Zr4PbS8 (space group R-3m); r²SCAN+rVV10; bulk modulus: 46 GPa
rhombohedral Sb2Te3 (space group R-3m), (0001) facet; r²SCAN+D4; ionization potential: 5.12 eV
PbY2O (space group I-42d); hybrid DFT (HSE06); calculated band gap: 0.21 eV
Al4Sc2Ba6O15 (space group Cc); DFT (r2SCAN); calculated least direct gap: 4.29 eV